Computed values

compound & symmetry & system & method & remark & result \\
\hline
La2PtPdP2 & P-6m2 & neutral H interstitial (H(i)), 24-atom supercell & HISS & - & density of states N(E) averaged over approximately EF ± 0.4 eV 0.164 states/eV per atom \\
(0001) Mg3Pd4Al2 surface & P-3m1 & 8.4 Å thick layer & DFT-PBEsol & - & work function 3.3 eV \\
Ta3B2 & P4/mbm & W substituting for Ta (12-fold site), 1 in 18 & DFT-r2SCAN & - & substitution energy E_sub 0.0 eV \\
RbLi2InCl6 & R-3 & neutral H interstitial (H(i)), 30-atom supercell & r²SCAN+D3(BJ)-ATM & - & total magnetization of the cell 1 μ_B; largest local magnetic moment (spin contribution) 0.316 μ_B \\
ordered In0.375Ga0.625As & Pm & - & DFT-HSE06 & - & computed widest DOS gap near the Fermi level EF 0.707 eV; computed energy separation between the highest filled and lowest empty states 0.707 eV \\
Sr2YRh4Sb3 & P-4m2 & neutral vacant Sr site (Va(Sr)), 30-atom supercell & HISS & doubtful: the average over energy may be far from the value at the Fermi level itself, and can even change the other way & density of states N(E) averaged over approximately EF ± 0.4 eV 0.448 states/eV per atom \\
wurtzite magnesium selenide & - & substitutional Te impurity at the Se site (Te(Se)), 1/18 substitution & MACE-MPA-0 (machine-learned potential) & - & substitution energy E_sub 0.8 eV \\
(100) V7Sn surface & I4/mmm & 6.4 Å thick layer & DFT-HSE06 & - & density of states N(E) averaged over approximately EF ± 0.2 eV 1.040 states/eV per atom \\
Mg2RhSi & P63/mmc & - & rev-vdW-DF2 & - & density of states N(E) averaged over approximately EF ± 0.2 eV 0.193 states/eV per atom \\
Y2BiO2 & I4/mmm & substitutional Ta impurity at the Bi site (Ta(Bi)), 1/5 substitution & DFT-PBEsol & - & substitution energy E_sub 4.8 eV \\
Al4InP3Sb2 & Imm2 & - & DFT-r2SCAN & - & mean interatomic distance between aluminum and its 4 nearest neighbouring atoms 2.520 Å \\
(100) La3Al2Sn2 surface & Immm & 4.4 Å thick layer & DFT-r2SCAN & - & density of states N(E) averaged over approximately EF ± 0.2 eV 1.242 states/eV per atom \\
(11-20) YScAu2Ga2 surface & P-3m1 & 8.8 Å thick layer & optB88-vdW & - & density of states N(E) averaged over approximately EF ± 0.2 eV 0.635 states/eV per atom \\
(001) RuInO4 surface & P2/c & 5.2 Å thick layer & DFT-HSE06 & not the ground state & surface energy γ 1.3 J/m2 \\
Nb2Sn3S10 & C2/m & two-dimensional crystal, 1 monolayer & r²SCAN+D3(BJ) & - & computed Eg (direct) 0.371 eV \\
(11-20) UCu2P2 surface & P-3m1 & 5.8 Å thick layer & DFT-HSE06 & doubtful & computed bandgap energy 0.6 eV \\